DFT results

According to r2SCAN on r2SCAN+rVV10 geometries, a surface Zn atom (bonded to 4 O; 1.2 Å below the adsorbate-free surface's top heavy atom) beside intact adsorbed trisilylamine on hydroxylated (0001) surface of wurtzite ZnO with 5.6 bridging OH groups per nm² (at a coverage of 0.92/nm²) (remark: the slab has an unscreened polarization field; at best metastable, as a reacted form is lower; a bond of the surface opens) has a net Bader charge of the zinc atom in the ground state of 1.28 e and a Bader charge on core-ionised Zn, counting the hole's positive charge of 1.84 e.
According to DFT (r2SCAN), Hᵢ–Hᵢ in cubic zinc selenide (charge state 0) has a mean Bader charge on 4 Zn atoms at 2.5 Å from the defect centre of 0.81 e, a mean Bader charge on 6 Se atoms at 2.9 Å from the defect centre of -0.79 e, a mean Bader charge on 6 Zn atoms at 4.7 Å from the defect centre of 0.80 e and a mean Bader charge on 2 Se atoms at 4.9 Å from the defect centre of -0.80 e.
According to DFT (r2SCAN), vacancy-mediated migration of Zn in ditungsten carbide (W₂C) (space group P3̄1m, no. 162) (substitutional on the W site, paired with V_W) has a QTAIM charge of Zn in the ground-state configuration of 0.37 e, a m_Zn, lowest-energy state of 0 μB, a defect-induced volume change upon relaxation, lowest-energy state of -2.4 Å3, a closest Zn-C contact in the lowest-energy structure of 1.98 Å and a closest Zn-W contact in the lowest-energy structure of 2.56 Å.